First-principles data

- NaLuPo2 [R-3m]: optPBE-vdW electron band mass 0.46 m0
- AuAg2Sn [P4/mmm], neutral Ag vacancy, 32-atom cell: DFT (PBEsol) DOS within ~0.4 eV of EF 0.322 states/eV per atom
- CoNi₂ [C2/c, monoclinic]: MEAM (force field) wavenumber of the lowest-lying optical phonon at the Brillouin zone centre (negative if imaginary) 168.7 cm⁻¹
- La6IrSn2 [P-62m], (10-10) surface, 14.7 Å film: HISS (remark: doubtful: it includes the strain energy of another functional's geometry) specific surface energy 0.76 J/m²
- LaNiRhSn₂ [P4/nmm, tetragonal]: r2SCAN meta-GGA a-axis length 4.451 Å, cell length c 10.53 Å, mass per unit volume 8.560 g/cc, average distance from each atom to its closest neighbor 2.731 Å, minimum atomic pair distance r_min 2.527 Å
- L12 TaCo₃ [Pm3̄m, cubic], Ga substituting for Ta (Ga_Ta), 1 in 8: r²SCAN+SOC DOS within ~0.4 eV of EF 0.911 states/eV per atom
- Sc₂GaAl₃N₆ [P3m1, trigonal], neutral vacancy on the N sublattice (V_N) (site 3 of 6), 48-atom cell, from the pure elements: MACE-MPA-0 (machine-learned potential) formation energy E_f 3.05 eV
- A15 Mo₃Al [Pm3̄n, cubic], Nb substituting for Al (Nb_Al), 1 in 8: r2SCAN meta-GGA substitution energy 1.66 eV
- Ba11CaSi24 [R-3m]: r2SCAN meta-GGA DOS within ~0.4 eV of EF 0.522 states/eV per atom
- MgPb₂S₂Se (101̄0) [P3̄m1, trigonal], 14.0 Å film: HISS (remark: doubtful: it includes the strain energy of another functional's geometry) specific surface energy 0.38 J/m²
- B19 VPt [Pmma], (001) surface, 9.5 Å film: rev-vdW-DF2 DOS within ~0.2 eV of EF 1.306 states/eV per atom
- MnBiSe₂I [C2/m, monoclinic], Si substituting for Bi (Si_Bi), 16.7% Si: PBEsol+DMFT (remark: not the ground state) long-time d-shell moment in the paramagnet (maximum over sites) 4.841 μB, instantaneous d-shell moment (maximum over sites) 4.858 μB
- LaZn3Si [I4mm], (100) surface, 8.3 Å film: MACE-MPA-0 (machine-learned potential) specific surface energy 1.02 J/m²
- Au₅Ag₆Zn (001) [Immm, orthorhombic], 12.0 Å film: DFT (PBEsol) DOS within ~0.2 eV of EF 0.261 states/eV per atom
- Hf₃Co₂NiSi₃ [P3m1, trigonal]: HSE06 hybrid DFT (remark: doubtful: it includes the strain energy of another functional's geometry) formation energy from the elements -0.34 eV atom⁻¹
- ScPtNiGa (101̄0) [P6₃mc, hexagonal], 10.8 Å film: r2SCAN meta-GGA vacuum work function 3.81 eV
- ordered Mo₀.₂₅W₀.₇₅Pt₂ [Immm, orthorhombic]: EAM (force field) transverse elastic wave velocity in the polycrystal 1.637 km s⁻¹, θD^el 216.7 K
- Sr₂NiCuP₂ (112̄0) [P6̄m2, hexagonal], 5.9 Å film: HSE06 hybrid DFT (remark: doubtful) vacuum work function 3.17 eV
- In3GaSe4 [Cm], sheet, 1 layer: rVV10 energy of cleavage 0.32 J/m²
- CsInBr₃ (010) [P1̄, triclinic], 15.0 Å film: TPSS IP 5.86 eV
- Ca₃C₃Cl₂ [Cmcm, orthorhombic], La substituting for Ca (La_Ca) (8-fold site), 1 in 12: r2SCAN meta-GGA a-axis length 3.845 Å, unit-cell parameter b 13.48 Å, cell length c 11.54 Å, avg. dopant–NN distance (8 neighbors) 2.741 Å, relative change in volume per atom 1.115 %
- BaGaAl [P3m1, trigonal], neutral Ba interstitial (Baᵢ), 54-atom cell, from the pure elements: MACE-MPA-0 (machine-learned potential) formation energy E_f 2.05 eV
- Fe₂Ni (001) [Pnma, orthorhombic], 11.3 Å film: BEEF-vdW vacuum work function 4.44 eV
- Co6Ga5Ge [Cmmm], (010) surface, 18.1 Å film: DFT (PBEsol) vacuum work function 4.89 eV